Calculated properties

Within PBEsol, F₆LiSrZn [P312, no. 149] (remark: without LO-TO splitting) is found to have a highest-frequency Γ mode without LO–TO splitting of 450 1/cm.
Within r2SCAN, P_{O} (site 1 of 3) in a sheet of F₂I₂O₆Sn (1 of 18 replaced) is found to have a total spin moment per cell of 1 μ_B and a highest spin moment of any atom of 0.570 μ_B.
Within HSE12s, the (11-20) surface of Cr3N [P6322] (11.5 Å film) is found to have a work function Φ of 3.59 eV.
GaInPSb [P3m1, no. 156] was studied in r2SCAN, where its DOS within ~0.4 eV of EF equals 0.128 states/eV per atom.
The (001) surface of Ag₄Pt₇ [C2/m, no. 12] (film thickness 13.4 Å) was studied in HISS, where its calculated VBM–CBM gap equals 0.00 eV.
Within HSE06, the (100) surface of F₃GeK [P2₁/m, no. 11] (film thickness 13.5 Å) is found to have an electron affinity of 0.99 eV.
Sn5PbO8 [P2/m] was studied in SevenNet-0 (machine-learned potential) (remark: doubtful: it relaxed to a cell whose proportions differ from the given one's by over 8%), where its V/N equals 16.8 Å³ per atom.
AlCdIrSn [Cmc2₁, no. 36] was studied in SOGGA, where its DOS within ~0.4 eV of EF equals 0.332 states/eV per atom and its mixing energy relative to CdIrSn₂ and CdIrAl₂ in the Cmcm structure equals -2.737 meV atom⁻¹.